Formula	Space group	Case	experimental value	Method	Remark	Result
Ag3Se4V	P-43m	neutral vanadium-on-Ag antisite defect, 32-atom cell	-	PBEsol+SOC	-	net spin moment of the cell 1.994 μB; largest spin moment on one atom 1.222 μB; largest orbital moment on one atom, in size 0.036 μB
AgHf	-	(001)-oriented slab, about 13 Å thick, with Zr for the outermost Hf	-	r2SCAN	-	work function 4.15 eV
Hf5Ru4Zn(101)	P4/mmm	12.6 Å film	-	r2SCAN	-	mean distance to the nearest neighbour 2.706 Å; distance between the film's outermost nuclei 11.53 Å; shortest distance between two atoms 2.555 Å
Hf3ZrW2Si6C12	P31m	-	-	PBEsol	-	volume 12.5 Å³/atom
CdHg5S6	P1	neutral Hg monovacancy (site 3 of 3), 24-atom cell	-	rVV10	doubtful	net spin moment of the cell 0.344 μB; largest spin moment on one atom 0.133 μB
CsCdBiBr6	P312	(11-20) surface, 14.5 Å film	-	HSE06	-	mean distance to the nearest neighbour 2.805 Å; distance between the film's outermost nuclei 13.92 Å; shortest distance between two atoms 2.511 Å
Al4Cu3(11-20)	R3m	6.8 Å film	-	HSE06	-	calculated band gap 0.00 eV
Nb2Mn3Al	P63/mmc	-	-	HSE06	-	density of states within about 0.4 eV of the Fermi level 0.574 states/eV per atom; spin polarisation near the Fermi level -17.12 %; largest spin moment on one atom 2.835 μB
IrTa	P4/mmm	neutral Ta monovacancy, 32-atom cell	-	HSE06	-	density of states within about 0.4 eV of the Fermi level 0.564 states/eV per atom
calcium squarate(110)	I4_1/amd	4.9 Å film	-	PBEsol	-	electron affinity 3.29 eV
Mo2NbPt(110)	Ama2	6.1 Å film	-	PBEsol	-	surface energy 2.90 J/m2
Au4GaGe3La2	C222	-	-	optB88-vdW	-	density of states within about 0.4 eV of the Fermi level 0.367 states/eV per atom
TlSe-type In0.5Ga0.5Te	-	Ta-for-In substitution, 1 in 8	-	r2SCAN	doubtful: the cell's symmetry or starting geometry may have kept it from a lower structure	mean distance from the doped site to its 10 nearest neighbours 3.249 Å; change in volume per atom -5.384 %
Cu5Pt2Zn	Pbam	Mn-for-Cu substitution (site 3 of 3), 1 in 20	-	PBEsol	-	substitution energy 0.13 eV
Na2Se4TaV(11-20)	P-6m2	8.6 Å film	-	optPBE-vdW	-	largest spin moment on one atom 2.158 μB
tetragonal diplatinum silicide	-	Zn-for-Pt substitution, 1 in 16	-	r2SCAN	-	density of states within about 0.4 eV of the Fermi level 0.301 states/eV per atom
Ni3Ta2Zn(10-10)	P6_3/mmc	4.2 Å film	-	HSEsol	-	calculated band gap 0.00 eV
AlCu2Pt(100)	I-4m2	7.5 Å film	-	r2SCAN	-	surface energy 1.80 J/m2
YbPd2Si	-	(010) film, about 10 Å thick, with Ag for the outermost Pd	-	PBEsol	-	mean distance to the nearest neighbour 2.551 Å; height between the outermost atoms 9.773 Å; distance from a replaced site to the nearest atom of the rest of the film 2.504 Å
Nb6SnS8	P-3	Se substituting for S (4-fold site), 1 in 24	-	HSE03	-	density of states within about 0.4 eV of the Fermi level 0.164 states/eV per atom
AgMnSnSe4	Imma	neutral Se vacancy (next to 1 Ag, 1 Mn and 2 Sn), 28-atom cell, from the pure elements	-	r2SCAN	doubtful: it includes the strain energy of another functional's geometry	defect formation energy 1.32 eV
C3GeSi2	Cm	B-for-Si substitution (3-fold site), 1 in 12	-	r2SCAN	-	substitution energy 1.16 eV
TlSbSe2	P1	neutral Se vacancy (site 3 of 4), 32-atom cell	undoped TlSbSe2 (monoclinic, P21): band gap = 0.82 eV (single crystal)	B3PW91	-	calculated widest gap near the Fermi level 1.165 eV; calculated gap between filled and empty levels 1.165 eV
Co4Fe3Ge2(0001)	P-3m1	22.1 Å film	-	r2SCAN	-	mean distance to the nearest neighbour 2.414 Å; distance between the film's outermost nuclei 21.22 Å; shortest distance between two atoms 2.332 Å
K3ZrTa2O9	P-3m1	neutral O vacancy (next to 2 Ta), 30-atom cell	-	r2SCAN	-	mean outward shift of the defect site's first shell of neighbours 0.255 Å; largest shift of a host atom 0.255 Å
ordered Ba0.5Ca1.5Ge(110)	Pmc2_1	13.0 Å film	-	HSE12+SOC	-	calculated smallest direct gap 0.744 eV
FePdSi2Y(100)	I-4m2	9.9 Å film	-	HISS	doubtful: it includes the strain energy of another functional's geometry	surface energy 0.82 J/m2
GeHf2Sb	R3m	Ga-for-Sb substitution, 1 in 13	-	r2SCAN+SOC	doubtful: it includes the strain energy of another functional's geometry	substitution energy 1.62 eV
C14 Ir2Mg(10-10)	-	8.9 Å film	-	r2SCAN	-	surface energy 1.95 J/m2
V10Mn	C2/m	-	-	r2SCAN+rVV10	-	volume 12.8 Å³/atom
ordered Hg0.5Zn0.5S	-	(11-20)-oriented slab, about 8 Å thick (on the ordered crystal's own axes), with Te for the outermost S	-	PBEsol	-	ionization energy 5.43 eV
ordered Sr0.375Ca0.625	R-3m	-	-	HSE06	-	density of states within about 0.2 eV of the Fermi level 0.957 states/eV per atom